## strontium calcium bismuth oxide (Sr2Ca3Bi2O2) (space group P-4m2)
GGA-PBEsol results
polycrystalline longitudinal sound velocity: 4.035 km s⁻¹
transverse sound velocity v_t of the polycrystalline aggregate: 2.287 km s⁻¹
θ_D^el: 257.3 K

## intermetallic Sc7In (space group Fm-3m)
PET-OMAD-S (machine-learned potential) results
polycrystalline longitudinal sound velocity: 4.427 km s⁻¹
transverse sound velocity v_t of the polycrystalline aggregate: 2.154 km s⁻¹
θ_D^el: 253.3 K